{"compound": "I41/amd YSi2(001)/Cmcm ZrSi2(010) stack", "method": "r²SCAN+rVV10", "remark": "the work of separation missed its lab check", "ΔΦ (YSi2 relative to ZrSi2) [eV]": 0.51}
{"compound": "Pm-3m TmMg(110) on Fm-3m HgPo(110)", "method": "r²SCAN+rVV10", "remark": "the work of separation and contact potential missed their lab checks", "ΔΦ (TmMg relative to HgPo) [eV]": -0.63}
{"compound": "I4/mmm TiAl3(101) on I4/mcm Zr2Si(211)", "method": "r²SCAN+rVV10", "remark": "the work of separation and contact potential missed their lab checks", "ΔΦ (TiAl3 relative to Zr2Si) [eV]": 0.17}